DFT results

PBE gives a (112̄0) thin film of dicalcium nitride (approximately 9 Å thick, with Mg on the outermost Ca sites) a work function Φ of 3.23 eV.